First-principles data

formula  space group  functional  remark  result  observed
Pd₄Tb₈CaBa₃O₂₀  Pnc2, no. 30  r²SCAN  -  density ρ 8.20 g/cm³; formation energy ΔEcp relative to the most competing phases 31 meV/atom  -
PtCa₃  Pnma, no. 62  r²SCAN  -  volume per atom 30.4 Å³ per atom  -
Fe₂YB₂  I4/mmm, no. 139  r²SCAN  -  volume per atom 11.9 Å³ per atom  -
CaTc4Al8  I4/mmm  r²SCAN  -  density ρ 5.11 g/cm³; formation energy ΔEcp relative to the most competing phases 72 meV/atom; cohesive energy 4.71 eV per atom; DOS(EF) 0.47 per eV per atom  -
Ga₃CuLu  Cccm, no. 66  r²SCAN  -  volume per atom 17.1 Å³ per atom  -
doped diamond (C) sample (dopant B, dopant density 10^19/cm³, growth temp. 1700 °C)  -  VASP (PBEsol with hybrid band edges)  in holes, at the solubility limit  log₁₀ of the upper limit on doping in cm⁻³ 17.76  -
CoBaN  Cmcm, no. 63  r²SCAN+rVV10  -  net magnetization 0.00 μB/atom  -
K2La2Ti3O10  I4/mmm  HSE  -  calculated VBM–CBM gap 3.58 eV  band gap = 3.4 eV